clean amorphous HfO<sub>2</sub> surface, surface Hf atom (bonded to 5 O, and to O of the adsorbate; 1.9 Å below the adsorbate-free surface's top heavy atom) beside reacted MeOH (split into CH3O (on Hf) and H (on O)), adsorbate coverage of 0.84 per nm²; r2SCAN ΔSCF on r2SCAN+rVV10 geometries (remark: its lab check passed, but had no case like this; one small patch, and a learned potential made the glass; its calibration, in a metal, may not carry over; other products may be lower; less sure for a transition metal in a compound); Hf 4f7/2 binding energy (referenced to the vacuum level of the adsorbate-free surface, calibrated to one measured line): 21.36 eV